Simulation summary

Calculations on a (100) film of Rb2PBr5 (about 12 Å thick (on the ordered crystal's own axes), with Cl for the outermost Br) with DFT (PBEsol) yield an E_vac − E_VBM of 5.58 eV.
With r2SCAN+SOC, we obtain for the (11-20) facet of CePdSb (space group P63/mmc) (4.6 Å film) an E_vac − E_VBM of 4.11 eV.